First-principles data

a free-standing (011) film of 8 cation layers cut from monoclinic (P21/c) ZrO2 (with 3 × (O replaced by NH) on each face per 38 Å² cell) was studied in LDA on r²SCAN+rVV10 geometries (remark: not checked against measurements), where its surface energy σ (mean of both faces, relative to the crystal and free NH3 and H2O at 0 K) equals 2.8 J m⁻², its relative energy ΔE with the bulk m-phase (P21/c) and isolated NH3 and H2O at 0 K as reference states equals 837.7 meV per cation and its energy per O-to-NH exchange on the clean film by reaction with NH3 and loss of H2O (products minus reactants) equals 0.901 eV.
a free-standing (110) slab of tetragonal (P42/nmc) Hf0.5Zr0.5O2 with 6 cation layers (indexed on a 3.6 × 3.6 × 5.2 Å cell, Hf and Zr in alternate planes, at +3% biaxial strain, bare, held to its symmetry) was studied in PBEsol on r²SCAN+rVV10 geometries (remark: not checked against measurements; keeps its phase only while its symmetry is held), where its surface energy σ (mean of both faces, relative to the equally strained crystal) equals 2.0 J m⁻², its ΔE vs. unstrained bulk m-phase (P21/c) equals 773.4 meV per cation and its magnitude of the vacuum-level step across the film equals 0.00 eV.
Within r²SCAN+rVV10, a free-standing (112) film of 6 cation layers cut from anatase (I41/amd) TiO2 (with 1 H2O taken up on each face per 29 Å² cell) (remark: this method missed its lab check) is found to have a surface energy σ (mean of both faces, relative to the crystal and free H2O at 0 K) of 0.4 J m⁻² and a total-energy change on adsorption per H2O added to the pristine slab (negative if stabilizing) of -1.389 eV.
an unsupported (011) nanosheet comprising 8 cationic layers of m-HfO2 (P21/c) (3 O_ads (peroxide)/37 Å² on each face) was studied in r²SCAN+rVV10 (remark: not checked against measurements), where its surface energy σ (mean of both faces, relative to the crystal and free O2 at 0 K) equals 2.6 J m⁻², its ΔE vs. bulk m-phase (P21/c) and free O2 at 0 K equals 763.8 meV per cation, its E_ads per O bound as peroxide (vs. bare film + O2, negative if favorable) equals 0.499 eV, its magnitude of the vacuum-level step across the film equals 1.24 eV and its IP − IP_bare (each from the bulk valence band edge and averaged over both faces) equals 2.00 eV.
TiSi(210) (Pnma) (outer planes as cut: Ti2/Si2/Si2/Ti2 at depths of 0.0/0.1/1.8/1.9 Å, axes: 6.5 × 3.6 × 5.0 Å) was studied in rev-vdW-DF2 (remark: not checked against measurements), where its surface energy σ equals 2.7 J m⁻².
CoSi2(553) (CaF2 type, unreconstructed, vicinal of (111), intact Si-Co-Si terrace layer, lowest-energy edge (PBEsol, midpoint μ), min. CN = 6 at Co, stoichiometric) was studied in LDA on rescaled PBEsol geometries (remark: not checked against measurements), where its surface energy σ equals 2.0 J m⁻².
a free-standing (100) film of 3 cation layers cut from body-centred tetragonal (P42/mnm) GaN (indexed on a 5.5 × 5.5 × 3.2 Å cell, bare) was studied in LDA on r²SCAN+rVV10 geometries (remark: not checked against measurements), where its surface energy σ (mean of both faces) equals 1.3 J m⁻², its excess energy over wurtzite bulk (P63mc) equals 596.3 meV per cation, its energy of the crystal that it was cut from relative to the bulk wurtzite (P63mc) phase equals 124.9 meV per cation and its magnitude of the vacuum-level step across the film equals 0.00 eV.